Mg3IrCu in Cmcm, (100) surface, 8.9 Å film by GGA-PBEsol (remark: doubtful) => electronic DOS in a window of about ±0.2 eV centered on the Fermi energy 0.466 states/eV per atom
orthorhombic Ti-Rh compound Ti3Rh in Cmcm, orthorhombic by r2SCAN+SOC => electronic DOS in a window of about ±0.2 eV centered on the Fermi energy 0.839 states/eV per atom
hexagonal calcium lanthanum nickel germanide (CaLaNi4Ge2) in P-6m2, hexagonal, (11-20) facet, 6.1 Å film by r²SCAN (remark: doubtful) => electronic DOS in a window of about ±0.2 eV centered on the Fermi energy 0.612 states/eV per atom
TiRh2, (010) film, about 12 Å thick, with Hf for the outermost Ti by HSE03 => electronic DOS in a window of about ±0.2 eV centered on the Fermi energy 0.584 states/eV per atom
Sc-Ir-Ga-Al compound Sc3IrGa2Al3, film, in (10-10) orientation,, about 12 Å thick (on the ordered crystal's own axes), with Si for the outermost Ga by r²SCAN => electronic DOS in a window of about ±0.2 eV centered on the Fermi energy 0.447 states/eV per atom
tetragonal Ta-Pt compound Ta3Pt4 (1 1 0) surface in I4/mmm, tetragonal, 7.1 Å film by HSE => electronic DOS in a window of about ±0.2 eV centered on the Fermi energy 0.446 states/eV per atom
tetragonal strontium manganese nickel germanide (SrMnNiGe2) in I-4m2, tetragonal, (1 0 0) facet, 8.3 Å film by r²SCAN => electronic DOS in a window of about ±0.2 eV centered on the Fermi energy 0.481 states/eV per atom, spin polarisation near the Fermi level 8.82 %, maximum local spin moment 3.869 μB
orthorhombic chromium zirconium tantalum carbide (CrZrTaC3) in Imm2, orthorhombic by r2SCAN+rVV10 => electronic DOS in a window of about ±0.2 eV centered on the Fermi energy 0.268 states/eV per atom, spin polarisation near the Fermi level 40.38 %, maximum local spin moment 2.375 μB